First-principles data

[PBEsol+SOC] AlCoRh2 (space group Fm-3m): magnetic moment per atom = 0.74 Bohr magnetons per atom
[DFT (LDA)] beryllium diphosphide (BeP2) (space group C2/c), Sc substituting for Be (site 2 of 2), on 1 of 8 sublattice sites (remark: doubtful: it includes the strain energy of another functional's geometry): substitution energy = 0.84 eV
[DFT (LDA)] Zn2MgSe3 (100) surface (space group I-4m2), 10.1 Å thin film: ionization potential (IP) = 6.01 eV
[DFT-PBEsol] SnCu3, thin film exposing the (0001) face, about 8 Å thick, with antimony in place of the outermost tin: computed band gap = 0.00 eV
[TM] BiSb3Se2Te4 (space group Pm) (remark: doubtful: it includes the strain energy of another functional's geometry): E_form = -0.23 eV/atom
[DFT-r2SCAN] NiAs-type palladium monotelluride, Na substituting for Pd, on 1 of 16 sublattice sites: D(E) averaged from about 0.4 eV below to about 0.4 eV above E_F = 0.501 states/eV per atom
[MS1] MoTa7 (space group Cmmm): D(E) averaged from about 0.4 eV below to about 0.4 eV above E_F = 1.202 states/eV per atom
[TM] Al2MgSeS3 (space group Cm) (remark: doubtful): hole effective mass (harmonic mean over directions) = 1.187 m_e
[DFT-HSE06] Sc6GeTe5 (010) surface (space group C2/m), 18.3 Å thin film (remark: doubtful: it includes the strain energy of another functional's geometry): specific surface energy = 0.60 J/m²
[DFT-PBEsol] CsAgCl3 (space group I4/mmm), neutral C interstitial, 40-atom cell: D(E) averaged from about 0.4 eV below to about 0.4 eV above E_F = 0.239 states/eV per atom
[DFT-r2SCAN] MgLa2GeO6 (space group R-3), Ba substituting for La, 1 in 6: substitution energy = 4.29 eV
[DFT-r2SCAN] PtRu2Co4Nb5 (space group Imm2): cell volume per atom = 14.4 Å³ per atom